Pd6SbTe2 (space group I4mm) was studied in r²SCAN, where its total DOS at the Fermi energy calculated with SOC equals 0.46 per eV per atom.

HfTi2Nb (space group P4/mmm) was studied in r²SCAN, where its magnetization M equals 0.00 μ_B/atom.

Within r²SCAN, tetragonal Hf$_4$NbN$_4$ (space group No. 87) is found to have a total DOS at the Fermi energy calculated with SOC of 0.31 per eV per atom and a SOC-corrected cohesive energy of 7.16 eV atom⁻¹.

Ba2ScNpS6 (space group P21/c) was studied in r²SCAN+rVV10, where its hull distance equals 41 meV/atom, its E$_{coh}$ per atom equals 5.32 eV atom⁻¹, its density equals 4.85 g cm⁻³ and its energy of formation including the spin-orbit interaction equals -2.126 eV atom⁻¹.

monoclinic Na$_3$MnCl$_6$ (space group No. 14) was studied in HSE, where its calculated minimum direct band gap equals 1.88 eV.

trigonal RbNbMoO$_6$ (space group No. 143) was studied in r²SCAN, where its hull distance equals 47 meV/atom, its E$_{coh}$ per atom equals 5.77 eV atom⁻¹ and its density equals 4.10 g cm⁻³.

Within r²SCAN, monoclinic Sr$_2$CaSbO$_6$ (space group No. 14) is found to have a mean Bader basin volume V$_{Bader}$ of Sr of 16.9 Å³, a mean Bader basin volume V$_{Bader}$ of Ca of 11.1 Å³, a mean Bader basin volume V$_{Bader}$ of Sb of 8.7 Å³ and a mean Bader basin volume V$_{Bader}$ of O of 15.0 Å³.

Within r²SCAN+rVV10, CsLiNp2Se4 (space group Cmcm) is found to have a Np spin moment magnitude (with SOC) of 3.56 μB.